Calculated properties

- Sr2AgAuNi2Si4 in C222: GGA-PBEsol mean atomic volume 17.7 A^3/atom
- Zn2SnSiSbAs3 in P1, #1: r2SCAN+SOC mean atomic volume 24.8 A^3/atom